When wurtzite magnesium monosulfide is calculated with r²SCAN, the spontaneous polarization is 54.4 μC/cm2, the upper-bound estimate of the polarization reversal barrier E_b is 39.2 meV/atom, the upper bound to the double-well depth of the polar distortion is -22.5 meV/atom, the ideal polarisation reversal field (upper limit) is 18.8 MV/cm and the energy difference ΔE (non-polar reference minus polar structure) is 25.3 meV/atom.
We ran r2SCAN+rVV10 on RbGeBr3 (space group Pna21) and found that its spontaneous polarization is 12.5 μC/cm2, its upper-bound estimate of the polarization reversal barrier E_b is 15.2 meV/atom, its upper bound to the double-well depth of the polar distortion is 11.6 meV/atom, its ideal polarisation reversal field (upper limit) is 9.6 MV/cm and its energy difference ΔE (non-polar reference minus polar structure) is 15.2 meV/atom.